Simulation summary

WOs3 (P63/mmc); DFT (r2SCAN); volume: 14.4 Å³ per atom
rhombohedral NaAlS2 (R-3m, rhombohedral); HSE06, on the structure from HSEsol; electronic permittivity in HSE06: 4.76